First-principles data

Formula; System; Theory; Remark; Result
NH₃* → NH₂* + H* on Ru(101̄5) precovered with 5.9 C₂H₅/nm²; slab cell with a surface area of 1.35 nm²; r2SCAN+rVV10//rev-vdW-DF2; "the same calculation in rev-vdW-DF2 missed its lab check on clean surfaces' barriers; the layer has a lower arrangement that the search missed; the layer rearranges into a higher form than its reference, and a lower one may exist; the search may have missed a lower arrangement of the layer"; "activation barrier from the adsorbed reactant 0.89 eV; energy of the transition state less that on the clean surface, both relative to the gas 0.59 eV"
SiH₂Cl₂* dissociation to SiH₂Cl* and Cl* on N(CH₃)₂-precovered (3.7 nm⁻²), Si-terminated C54-TiSi₂(111); slab cell with a surface area of 1.36 nm²; r2SCAN+rVV10//rev-vdW-DF2; "the same calculation in rev-vdW-DF2 missed its lab check on clean surfaces' barriers; an adsorbed state may be short-lived; it may split as it lands; the layer rearranges into a higher form than its reference, and a lower one may exist"; activation barrier from the adsorbed reactant 1.11 eV
the reaction (Cp)* → cyclo[CCHCHCHCH]* + H* on N-terminated ε-TaN(10-11); -; rev-vdW-DF2; this method missed its lab check; activation barrier from the adsorbed reactant 0.79 eV
dissociation of adsorbed SiF₄ into adsorbed SiF₃ and an adsorbed F atom on Si-terminated IrSi(011) (axes b < a < c); -; rev-vdW-DF2; this method missed its lab check; "activation barrier from the adsorbed reactant 0.59 eV; energy of the transition state relative to the gas-phase reactant 0.35 eV"